Calculated properties

At the r²SCAN level, a (001)-cut slab of AlN (thickness ≈ 8 Å, Sc substituted for the outermost Al) shows an ionisation energy of 2.39 eV.
Measurements on LiI (Fm-3m) find an ionisation energy of 7.3 eV (photoemission threshold). At the RPBE level, a (110) slab of cubic LiI (10.5 Å slab) shows an ionisation energy of 5.68 eV.
At the PBE+D3(BJ) level, an atomically thin sheet of monoclinic Sn2SSe3 [C2/m, #12] (2-layer stack) shows an ionisation energy of 5.98 eV.
According to HSE03, a (11-20) slab of rhombohedral AgHF2 [R-3m, #166] (3.7 Å slab) has an ionisation energy of 7.55 eV.
At the HSE06 level, a (11-20) slab of trigonal In2AsSb [P3m1, #156] (8.9 Å slab) shows an ionisation energy of 5.26 eV.
According to GGA-PBE, a (010) slab of monoclinic Ga2InN3 [Cm, #8] (15.0 Å slab) has an ionisation energy of 5.24 eV.
According to PBE+D3(BJ), a sheet of BiSbSeTe2 [P2/m] (2 layers) has an ionisation energy of 4.88 eV.
According to rev-vdW-DF2, an atomically thin sheet of orthorhombic TlF [Pbcm, #57] (number of layers: 1) has an ionisation energy of 5.93 eV.
At the r2SCAN+D3(BJ) level, a (101)-cut slab of ZrO2 (thickness ≈ 15 Å, Se substituted for the outermost O) shows an ionisation energy of 6.26 eV.
At the GGA-PBE level, a (001) slab of monoclinic TaScO4 [C2/m, #12] (6.5 Å slab) shows an ionisation energy of 6.59 eV.
According to PBEsol+D3, a (11-20) slab of trigonal Al2InSb3 [P3m1, #156] (4.5 Å slab) has an ionisation energy of 4.96 eV.
According to GGA-PBE, the (010) surface of Ga3AlAs2Bi2 [Cm] (10.8 Å film) has an ionisation energy of 4.52 eV.
According to LDA, a (110) slab of tetragonal GeSiO4 [I41md, #109] (4.3 Å slab) has an ionisation energy of 8.97 eV.
At the optB88-vdW level, a (11-20) slab of trigonal AlGaP2 [P3m1, #156] (5.8 Å slab) shows an ionisation energy of 5.78 eV.
At the HSE03 level, the (11-20) surface of PbSnSSe [R3m] (8.5 Å film) shows an ionisation energy of 4.79 eV.
At the optB88-vdW level, a (110) slab of MgAgAs-type PtTiGe (10.5 Å slab) shows an ionisation energy of 4.53 eV.
According to PBE+rVV10L, the (100) surface of LiInO2 [I41/amd] (8.7 Å film) has an ionisation energy of 5.54 eV.
According to GGA-PBE, a (110) slab of α-Li2O (8.2 Å slab) has an ionisation energy of 4.84 eV.
At the HSE06 level, a (010) slab of orthorhombic Na2S [Pnma, #62] (4.3 Å slab) shows an ionisation energy of 3.81 eV.
According to GGA-PBEsol, a (010) slab of monoclinic Bi2Sb2Se3Te3 [Cm, #8] (6.3 Å slab) has an ionisation energy of 4.71 eV.
According to PBEsol+D3, a (11-20) slab of trigonal AlLiS2 [P3m1, #156] (5.6 Å slab) has an ionisation energy of 6.18 eV.
At the HSE06@PBE level, a (100) slab of orthorhombic AlAgLi2N2 [Pmn21, #31] (9.7 Å slab) (remark: doubtful: the cells may differ in a second way, such as a distortion that only some of them made, so their differences needn't come from the stated change) shows an ionisation energy of 3.65 eV.
According to LDA, a (100) film of Ga2Al2P3Cl3 (about 10 Å thick (on the ordered crystal's own axes)) has an ionisation energy of 5.68 eV.
When the (110) surface of GaAs (F-43m) is measured, the ionisation energy is 5.4 eV (single crystal, (110) face, cleaved surface, photoelectric yield spectra). At the HSE06@PBE level, the (110) surface of zinc-blende GaAs [F-43m] (12.1 Å film) shows an ionisation energy of 5.27 eV.